one-shot HSE06 on r2SCAN+rVV10 orbitals and geometries gives a slab model of the monoclinic Hf0.5Zr0.5O2 (100) surface (P21/c, free-standing, 5 cation layers) (Hf and Zr in alternate planes, bare) (remark: this method missed its lab check; the k-mesh can miss a band edge) a depth of the bulk valence band maximum below the higher of the two surface vacuum levels of 8.57 eV and an ionization energy (IE) from the bulk VBM to the lower of the two faces' vacuum levels of 8.34 eV.